DFT results

When Na<sub>3</sub>Cr(CO<sub>3</sub>)(PO<sub>4</sub>) (P2<sub>1</sub>/m, monoclinic) is calculated with HSE06 hybrid DFT, the magnitude of the largest Cr magnetic moment within atomic spheres is 3.15 μ_B.